EAM (force field) gives Cu$_5$Al (No. 12) a mean atomic volume of 12.1 Å³ per atom.

DFT (r2SCAN) gives a neutral Sc vacancy in ScAlN2 (R-3m) (under +2% of biaxial strain in the (0001) plane ({111} on the underlying cubic axes), 32-atom cell, from the pure elements) (remark: doubtful: it includes the strain energy of another functional's geometry) an E$_f$ of 9.68 eV.

PET-MAD-S 1.6 (machine-learned potential) predicts that the PbCd$_2$S$_3$(100) surface (No. 44) (6.3 Å film) has a surface energy σ of 0.33 J/m^2.

PET-OMat-S (machine-learned potential) predicts that Ta$_2$NbC$_3$ (No. 71) has a bulk modulus K of 307 GPa.

DFT (r2SCAN) predicts that neutral oxygen at an interstitial site (O$_\text{i}$) in MAX-phase Mo$_2$GaC (32-atom cell, from the pure elements) (remark: doubtful: it includes the strain energy of another functional's geometry) has an E$_f$ of -0.51 eV.

DFT (LDA) gives a tin-on-aluminum substitution (Sn$_\text{Al}$) (site 5 of 5) in GaAl$_5$N$_6$ (No. 8) (6.67% Sn) an a of 11.46 angstrom, a b of 3.124 angstrom, a lattice constant c of 7.441 angstrom, an average bond length at the dopant site (4 nearest neighbors) of 2.134 angstrom and an atomic volume change ΔΩ/Ω$_0$ of 2.979 %.

DFT (r2SCAN) predicts that a neutral vacant silicon site (Va$_\text{Si}$) (site 2 of 4) in LaTi$_3$Si$_4$ (No. 6) (32-atom cell, from the pure elements) (remark: doubtful: it includes the strain energy of another functional's geometry) has an E$_f$ of 0.47 eV.

DFT (r2SCAN) predicts that the (110) surface of VWGe2Si2 (P4/mmm) (9.1 Å film) has a surface energy σ of 2.07 J/m^2.

rSCAN gives the BeCo(110) surface (No. 221) (10.9 Å film) an E$_{vac}$ − E$_F$ of 4.95 eV.

DFT (r2SCAN) gives YScN$_2$ (No. 123) a hole effective mass m$_h$* harmonically averaged over directions of 0.365 m_0.

DFT (PBEsol) gives the WMoSi$_4$(010) surface (No. 65) (3.9 Å film) an average nearest-neighbor distance ⟨d$_{NN}$⟩ of 2.493 angstrom, a vertical distance between the film's topmost and bottommost nuclei of 2.454 angstrom and a minimum atomic pair distance r$_{min}$ of 2.453 angstrom.

DFT (LDA) gives the ScInN$_2$(100) surface (No. 12) (13.6 Å film) a CBM depth below vacuum of 2.85 eV.

DFT (PBE) gives a sulfur-on-chlorine substitution (S$_\text{Cl}$) in LiCl (No. 71) (under +1.5% of biaxial strain in the (110) plane, 1 in 27) a net magnetic moment of the simulation cell (spin only) of 1 μ_B and a largest local magnetic moment (spin contribution) of 0.850 μ_B.

PET-OMat-S (machine-learned potential) predicts that a neutral vacant sodium site (Va$_\text{Na}$) in Na$_3$AgIn$_2$ (No. 227) (24-atom cell, from the pure elements) has an E$_f$ of 0.57 eV.

DFT (LDA) gives the Al$_2$Ru(110) surface (No. 225) (6.1 Å film) an E$_{vac}$ − E$_F$ of 4.67 eV.

SCAN gives InAlGa2O6 (R3, rhombohedral) an effective mass of electrons of 0.26 m_0.